Simulation summary

## In2Al5N6As (space group R3m)
DFT-r2SCAN results
E_f: -0.9 eV atom⁻¹

## CaAg2PbSSe3 (space group P1)
MACE-MPA-0 (machine-learned potential) results
E_f: -0.6 eV atom⁻¹